Calculated properties

methylated a-SiO2 (SiOCH model) with 2.8 Si-CH3 and 1.4 OH per nm², RuO4 adsorbed on a full inhibitor layer of pivalic acid (bound by tBuCOOH + OH* → C5H9O2* + H2O; 0.7 per nm²), 1.45 nm² surface unit cell, gas-phase pressure of 10 Pa by transition-state theory on HSE06-D3(BJ)//r2SCAN+rVV10 (remark: not checked against measurements; one patch of a glass that a learned potential made; the slab may have a lower form; with estimated vibrations) → log10 of the equilibrium fractional coverage of the molecular (non-dissociated) precursor state at 250 °C, ignoring its reactions -5.7
OH-terminated amorphous Al2O3 (7.2 OH nm⁻²), MoO2Cl2 adsorbed on a full inhibitor layer of 2,2,6,6-tetramethyl-3,5-heptanedione (enol) (bound by Hthd + OH* → C11H19O2* + H2O; 1.8 per nm²), less one molecule per cell,, 1.11 nm² surface unit cell, gas-phase pressure of 10 Pa by transition-state theory on rev-vdW-DF2//r2SCAN+rVV10 (remark: not checked against measurements; one patch of a glass that a learned potential made; the slab has a lower form; with estimated vibrations) → log10 of the equilibrium fractional coverage of the molecular (non-dissociated) precursor state at 400 °C, ignoring its reactions -2.6
β-Si3N4(0001) slab with surface densities of 6.0 nm⁻² for Cl and 6.0 nm⁻² for NH, butanethiol adsorbed, 1.50 nm² surface unit cell, gas-phase pressure of 10 Pa by transition-state theory on ωB97M-V//r2SCAN+rVV10 (remark: not checked against measurements) → log10 of the equilibrium fractional coverage of the molecular (non-dissociated) precursor state at 250 °C, ignoring its reactions -9.1
bare W(110), tetrakis(dimethylamido)hafnium adsorbed on a full inhibitor layer of iodoethane (bound by EtI → C2H4* + I* + ½ H2; 2.7 per nm²), 1.48 nm² cell, gas at 10 Pa by transition-state theory on rev-vdW-DF2//r2SCAN+rVV10 (remark: not checked against measurements; with estimated vibrations) → log10 of the equilibrium fractional coverage of the molecular (non-dissociated) precursor state at 250 °C, ignoring its reactions -9.6
bare Ru(0001), bis(ethylcyclopentadienyl)ruthenium adsorbed on a full inhibitor layer of diethyl sulfide (bound by Et2S → C2H5S* + C2H5*; 2.5 per nm²), 1.57 nm² cell, gas at 10 Pa by transition-state theory on r2SCAN+rVV10 (remark: not checked against measurements; with estimated vibrations) → log10 of the equilibrium fractional coverage of the molecular (non-dissociated) precursor state at 250 °C, ignoring its reactions -7.5